Simulation summary

Crystal & Case & Functional & Remark & Energetically favored charge state with the Fermi level at the top of the valence band of amorphous Si$_3$N$_4$ [e] & Most stable charge state when E$_F$ lies at the CBM of a-Si$_3$N$_4$ [e] \\
\hline
O vacancy with added N near the interface of SiO2 on Si3N4 & a-Si$_3$N$_4$ side of interface 1, d = 0.2 Å & DFT (r2SCAN) & one site in one model; shallow levels aren't counted & 0.00 & -1 \\